## monoclinic HfO2 (space group P21/c), magnesium atom occupying a hafnium lattice site, total magnetic moment 1 μB for q = -1 and 0 μB for q = -2
r²SCAN results
remark: one charge is never the lowest (negative U); from an extrapolated curve; such values missed their lab check
Franck–Condon relaxation energy in charge state -1 after a vertical transition from charge state -2: 0.56 eV
Huang-Rhys parameter for charge state -1, from the relaxed geometry of charge state -2: 16

## Cu (space group Fm-3m), migration of the hydrogen interstitial, without tunneling correction
r2SCAN + harmonic transition-state theory results
remark: this method missed its lab check on activation energies
diffusion coefficient ratio D(²H)/D(¹H) at 100 °C: 1.19
diffusion coefficient ratio D(²H)/D(¹H) at 400 °C: 0.87
diffusion coefficient ratio D(²H)/D(¹H) at 800 °C: 0.78

## NH2 adsorbate on Si(111) with a complete Si–H termination layer, coverage 0.87 per nm², reacted: NH3 (with H from the surface, on Si)
r2SCAN+rVV10 results
remark: not checked against measurements; electrons probably enter the slab's conduction band, so it's sensitive to the cell and method; other products may be lower
ΔE_ads, reactive, from the gas phase (exothermic < 0): -1.73 eV

## one K atom on a free-standing h-BN monolayer with a four-atom vacancy (one N atom plus its three nearest neighbors removed)
rev-vdW-DF2 on r2SCAN+rVV10 geometries results
remark: the same calculation in r2SCAN+rVV10 missed its lab check
binding energy at the most stable site, relative to the free atom (positive = bound): 3.54 eV
penetration transition-state energy vs. free atom: -2.99 eV
energy at the global minimum site vs. adatom on the pristine sheet: -3.32 eV
E_TS for penetration vs. adatom on the pristine sheet: -2.77 eV

## the reaction SiH3* → SiH2* + H* on Si-terminated NiSi2(111)
r2SCAN+rVV10//rev-vdW-DF2 results
remark: the same calculation in rev-vdW-DF2 missed its lab check
activation barrier relative to the adsorbed reactant: 0.82 eV

## isolated Si⁰–Mn⁰ atom pair, lowest electronic state identified
scalar-relativistic r2SCAN results
HOMO energy at 0.45 Å: -5.01 eV
HOMO energy at 0.5 Å: -4.39 eV
HOMO energy at 0.6 Å: -3.62 eV
HOMO energy at 0.7 Å: -4.38 eV
HOMO energy at 0.8 Å: -3.94 eV
HOMO energy at 0.9 Å: -3.35 eV

## aqueous oxidation of the Si-Si bond of SiH2(OH)-Si(SiH3)(GeH3)2 (a cluster model of SiGe) by peracetic acid, microsolvated by 3 additional H2O, c(etchant) = 1 mol/L, oxidation in multiple steps
ωB97M-V/C-PCM//B3LYP-D4 results
remark: this method missed its lab check
ΔG_RC relative to isolated reactants (T = 25 °C): 39.1 kJ mol⁻¹
Gibbs free energy of the first transition state (Si-O bond formation and H transfer) relative to the separated reactants at 25 °C: 101.9 kJ mol⁻¹
free energy of the adduct intermediate relative to the isolated reactants at 25 °C: 78.5 kJ mol⁻¹
relative Gibbs energy of TS2 at 25 °C (forming Si–O, breaking Si–Si and O–O, separated reactants = 0): 89.0 kJ mol⁻¹
G_rel of the product complex (25 °C, reference: infinitely separated reactants): -486.0 kJ mol⁻¹

## amorphous phase of InGaZnO4 (3 K/ps quench), O atom (neighbours Ga at 1.81 Å (which has 4 O), Ga at 1.85 Å (4 O), Zn at 1.95 Å (4 O)), defect-free, melt-quenched sample 4, broadened by 1 eV, energy scale aligned to the experimental peak of ZnO
r2SCAN with a full core hole results
remark: such values missed their lab check; a learned potential made the glass
O K-edge absorption onset at a cross section of 0.25 Mb: 532.54 eV
O K-edge XAS centroid (528–548 eV): 538.94 eV
O K-edge XAS peak position (1st of 3 peaks): 534.3 eV
O K-edge photoabsorption peak location (no. 2 of 3): 537.9 eV
O K-edge absorption peak energy (3rd of 3 peaks): 542.1 eV

## transition state of the gas-phase reaction RuO4 + Si(CH3)(OSiH3)3 → RuO3(OSi(OSiH3)3)(CH3), singlet path; second reactant: a molecular model of a methyl; surface modeled: a low-k organosilicate
ωB97X-D3(BJ) results
remark: spin-contaminated
imag. freq. (abs. value): 373 cm⁻¹
net charge of the first reactant fragment from Hirshfeld population analysis: 0.11 e
magnitude of the net spin population on the first reactant's atoms: 0.11

## an intermediate of the gas-phase silylation Rh(acac)(cod) + Si2H6 → Rh(SiH3)(cod) + SiH3OC(CH3)(CHC(CH3)(O)), singlet, whose only reacting bonds are the old Rh-O and the new Rh-Si; acac: acetylacetonate, cod: 1,5-cyclooctadiene
ωB97X-D3(BJ) results
Rh-O internuclear distance for the bond broken in going from reactants to products: 2.05 angstrom
MBO(Rh–O) for the bond broken during the reaction: 0.77
breaking Si–Si bond length: 2.94 angstrom
Mayer bond order of the breaking Si–Si bond: 0.15
r_Rh–Si (bond formed during the reaction): 2.30 angstrom
Mayer bond order (MBO) of the Rh–Si bond created during the reaction: 0.89

## amorphous In-Zn oxide (In:Zn = 1:5), O atom (bonded to 4 Zn; 2.65 Å from the defect) at interstitial H (charge +1; as a hydroxyl; nearest metals Zn at 2.5 Å, Zn at 2.5 Å, Zn at 2.6 Å, Zn at 2.7 Å and Zn at 2.8 Å)
r²SCAN results
remark: not checked against measurements; a learned potential made the glass; includes a lasting rearrangement of the glass; without the cell's charged background, about 0.2 eV higher per unit of positive charge; with the core hole its sign may differ
O 1s binding energy shift in the initial-state approximation, relative to the O mean in the pristine film: 0.32 eV
change in the atom's initial-state O 1s binding energy on introducing the defect: 0.31 eV

## TiN (100), bare, WCl5 adsorbed, in-plane cell area 1.16 nm²
RPBE//r2SCAN+rVV10 results
remark: not checked against measurements
energy of molecular adsorption, with negative values meaning bound: -3.22 eV

## dissociative electron attachment to gas-phase SiFClI yielding Cl⁻ and SiFI
ωB97M-V//ωB97X-D3(BJ) results
remark: not checked against measurements
thermochemical threshold E_th(0 K): -0.86 eV

## gaseous Si(NHtBu), name: (tert-butylamido)silicon
ωB97X-D3(BJ) results
Hirshfeld charge of the silicon atom: 0.04 e
Hirshfeld charge on the tert-butylamido ligand: -0.04 e
Hirshfeld spin on Si: 0.87
Hirshfeld spin population on the tert-butylamido ligand: 0.13

## clean W(110) surface, reaction [C5H7O2]* + Mo(C6H6)2 → [C5H7O2]Mo(C6H6)* + C6H6 at a full inhibitor layer of acetylacetone (enol) (bound by Hacac → C5H7O2* + ½ H2; 2.7 per nm²), 1.48 nm² surface unit cell, gas-phase pressure of 10 Pa
transition-state theory on rev-vdW-DF2//r2SCAN+rVV10 results
remark: not checked against measurements; a structure isn't fully relaxed; from a constrained structure, not a true saddle; with estimated vibrations
log10 of the reaction probability per surface collision at 250 °C: -20.4

## Ce-substituted Pca2₁ ZrO2, 6.25% of cation sites, (111) thin film, in-plane biaxial strain +3%, one Zr30Ce2O64 quasirandom supercell, homogeneous ferroelectric switching along the polar/spacer layer-exchange path
HSE06 on r2SCAN+rVV10 geometries results
remark: not checked against measurements
transition-state energy for polarization switching, relative to the initial polar state: 6.1 meV per formula unit